First-principles data

formula & system & functional & remark & shortest distance from the molecule's Mo to an inhibitor's O [Å] & height of the precursor's Mo above the undisturbed layer's top heavy atom [Å] & net Bader charge of the adsorbed molecule [e] \\
\hline
a-Si3N4 with an areal density of 4.3 per nm² for NH2 and 4.3 per nm² for NH & tetrakis(dimethylamido)molybdenum adsorbed on a full inhibitor layer of acetylacetone (enol) (bound by Hacac + NH2* → C5H7O2* + NH3; 3.4 per nm²), surface cell area 1.16 nm² & r²SCAN+rVV10 & one patch of a glass that a learned potential made; the slab has a lower form & 2.07 & 2.2 & 0.31 \\
amorphous SiO2 with 4.1×10¹⁴ OH/cm² & MoCl5 adsorbed on a full inhibitor layer of butanoic acid (bound by nPrCOOH + OH* → C4H7O2* + H2O; 3.4 per nm²), surface cell area 1.45 nm² & r²SCAN+rVV10 & one patch of a glass that a learned potential made; the slab has a lower form & 2.24 & -1.9 & -0.07 \\